Computed values

Formula; Space group; System; Theory; Mean density of states in a window of roughly ±0.4 eV centred on E_F [states/eV per atom]
Ni2Hf3Si4; #12; -; PBEsol; 0.360
AlTa2Zr3C2; #156; neutral Zr monovacancy (site 3 of 3), 32-atom supercell; r2SCAN; 0.576